Q: What does DD-RSH-CAM with spin-orbit coupling give for Hg3In2Se5I2 (space group P1)?
A: The calculated excess of the least direct gap over the band gap by DD-RSH-CAM is 0.00 eV.

Task: estimate the r²SCAN result for NaLiZnO2 (space group C2/m).
Answer: density 3.68 g/cm³, energy above competing phases 18 meV/atom and cohesive energy 3.66 eV/atom

Task: estimate the r²SCAN result for LiMn2CuAs2 (space group P42/nmc).
Answer: density-of-states mass of the electrons 2.12 mₑ, electron mass in the lightest direction 0.80 mₑ, electron mass in the heaviest direction 1.70 mₑ, electrons' distance to the next band at their edge 0.01 eV, density-of-states mass of the holes 2.44 mₑ and hole mass in the lightest direction 0.67 mₑ

Task: estimate the r²SCAN result for rubidium tribromide (space group I4/mcm).
Answer: density 3.56 g/cm³ and cohesive energy 2.22 eV/atom